## H3PO4 attack on a ZrF3-OZr(OH)3 cluster representing ZrO2 with Zr–O bond rupture in aqueous medium, 3 additional explicit water molecules, 1 M etchant, pathway in which the metal first binds the incoming group
ωB97M-V/SMD//B3LYP-D4 results
remark: this method missed its lab check; includes the metal's uptake of water; the metal may hold too few waters; forms with a further bridge, which can be much lower, were left out
electronic energy of the fourth transition state relative to the separated reactants (Zr-O breaks): -184.8 kJ/mol